First-principles data

r2SCAN+rVV10 run on CsLiMnTe₂ (I4̄m2) finished: hole mass (in the ab plane) = 1.3 m_e, hole mass (along c) = 0.52 m_e
DFT-r2SCAN run on YScGeSe (R3m) finished: volume = 23.0 Å³ per atom
r2SCAN+U+rVV10 run on WSe₆ICl₆ (P1̄) finished: magnetisation = 0.030 T
DFT-r2SCAN run on LaIrAl (Pnma) finished: elastic constant (C44) = 51.3 GPa, elastic constant (C55) = 22.8 GPa, elastic constant (C66) = 15.4 GPa